Computed values

| crystal | case | functional | remark | energy relative to AbbA BcAbC stacking [meV per unit cell] |
|---|---|---|---|---|
| parallel bilayer of Bi2Se3 on InSe midway between AbbA BcAbC and AbbA CaBcA stacking | bottom-up stacking notation, uppercase anions, strained into a commensurate 1×1 cell | HSE06-D3(BJ) on r2SCAN+rVV10 geometries | not checked against measurements; sensitive to the layer spacing, which this method didn't relax | 32.66 |